## MnFe₂Co₄Ni₂ (P3m1, No. 156)
HSE06 results
remark: doubtful: it includes the strain energy of another functional's geometry
formation energy: 0.10 eV/atom

## caesium hexafluoroosmate(V) (R3̄m, No. 166)
PBE0 results
largest spin moment on one atom: 1.510 μB

## CuAu-ordered silver indium disulfide
r2SCAN results
density: 4.856 g/cm³
mean distance to the nearest neighbour: 2.503 Å
expt.: AgInS2 (chalcopyrite, I-42d): density = 5 g/cm³ (X-ray)

## VNi2Al (P4/mmm), +1% biaxial strain in the (001) plane
r2SCAN results
density of states within about 0.2 eV of the Fermi level: 0.896 states/eV per atom
mean Fermi velocity: 3.301 10⁵ m/s
energy relative to the unstrained cell: 0.942 meV/atom
mean in-plane stress, positive in tension: 1.422 GPa

## Cs₂CaSnO₄ (P1, No. 1)
PBEsol results
mean electron effective mass: 0.35 m_e

## CaMnSb₂ (P4/nmm, No. 129), (001) biaxial strain, ε = -1.5%
PBEsol+DMFT results
largest lasting moment of a d shell in the paramagnet: 4.652 μB
largest instantaneous moment of a d shell: 4.692 μB

## HgIn₂O₄ (Fd3̄m, No. 227)
LDA results
formation energy: -1.54 eV/atom

## Ge7Si (P-43m)
PBEsol results
volume: 22.6 Å³/atom

## BaCaSnBiO₆ (F4̄3m, No. 216), 12 GPa
r2SCAN results
lattice constant a: 8.231 Å
density: 7.160 g/cm³
mean distance to the nearest neighbour: 2.193 Å
shortest distance from Ba to its first shell of neighbours: 2.911 Å
longest distance from Ba to its first shell of neighbours: 2.911 Å
change in volume: -6.996 %

## Sn4S2OSe3Te2 (Pm), +2.4% biaxial strain in the (001) plane
r²SCAN+rVV10 results
lattice constant a: 6.625 Å
lattice constant b: 3.869 Å
density: 5.541 g/cm³
mean distance to the nearest neighbour: 2.589 Å
shortest distance from S to its first shell of neighbours: 2.612 Å
longest distance from S to its first shell of neighbours: 2.671 Å

## BaGdMn₄O₇ (Cmc2₁, No. 36)
PBE+U results
largest spin moment on one atom: 6.830 μB

## SrPbSi (Pnma, No. 62)
LDA results
remark: doubtful: it includes the strain energy of another functional's geometry
formation energy: -0.26 eV/atom

## Sc₅SiSeS₃ (Cm, No. 8), (010) biaxial strain, ε = -2.4%
PBEsol results
volume: 17.4 Å³/atom

## Li2RhGa (F-43m), +1.2% biaxial strain in the (001) plane
HSE12s results
calculated band gap: 0.00 eV

## VHfCN (R3m, No. 160), ε_[11̄00] = +0.75%, uniaxial
rev-vdW-DF2 results
density of states within about 0.2 eV of the Fermi level: 0.460 states/eV per atom
mean Fermi velocity: 3.905 10⁵ m/s

## Mg4Pt2PdZn (R-3m)
PET-OMat-S (machine-learned potential) results
bulk modulus: 93 GPa